{"compound": "TiGeSi", "space_group": "Fdd2", "system": "(010) surface, 6.5 Å film", "method": "vdW-DF-cx", "DOS near E_F (about ±0.2 eV) [states/eV per atom]": 0.995}